[r2SCAN+U] indium vanadium oxide InVO₃ (space group C2, monoclinic): calculated energy gap = 1.27 eV
[DFT-r2SCAN] potassium oxide K₂O (space group I4₁/amd, tetragonal): calculated energy gap = 0.64 eV
[r2SCAN+rVV10] cobalt aluminum selenide CoAl₂Se₄ (space group I-42m, tetragonal): calculated energy gap = 1.43 eV
[DFT-r2SCAN] hafnium copper arsenide Hf₅CuAs₃ (space group P6₃/mcm, hexagonal): calculated energy gap = 0.00 eV
[DFT-r2SCAN] FePdAu₂ intermetallic (space group P4/mmm, tetragonal): calculated energy gap = 0.00 eV
[DFT-r2SCAN] Nb2Mn4Al3C3 (space group Cmcm): calculated energy gap = 0.00 eV
[DFT-HSE06] PbCu2O3 (space group Cmme): calculated energy gap = 2.66 eV
[DFT-r2SCAN] cobalt palladium carbide Co₆Pd₃C (space group P6₃/mmc, hexagonal): calculated energy gap = 0.00 eV